Computed values

compound; functional; remark; d-band centre of top-layer Nb with respect to EF [eV]
pseudomorphic Nb monolayer on Mo(110); r2SCAN+rVV10; the added element's arrangement is assumed; 0.77